Computed values

We ran DD-RSH-CAM on a Ti dopant on a Li site in ferroelectric LiTaO3 (No. 161) and found that its dNN(Ti–O) at q = +3 is 1.90 Å, its Ti dopant offset from the lattice site at q = +3 is 0.16 Å, its dNN(Ti–O) at q = +2 is 2.01 Å, its Ti dopant offset from the lattice site at q = +2 is 0.18 Å, its dNN(Ti–O) at q = +1 is 2.11 Å and its Ti dopant offset from the lattice site at q = +1 is 0.22 Å.
When a freestanding Hf0.5Zr0.5O2 membrane with (-101) faces and 8 cation layers, derived from the monoclinic P21/c polymorph (Hf and Zr in alternate planes, 2×1 cell, bare) is calculated with r2SCAN+rVV10 (remark: not checked against measurements), the tensile surface stress along the 10.42 Å in-plane lattice vector (compression negative) is -3.56 N/m, the surface stress f⊥ (perpendicular to the 10.42 Å cell edge, positive for tension) is 1.76 N/m and the magnitude of the surface shear stress along the 10.42 Å cell edge is 0.02 N/m.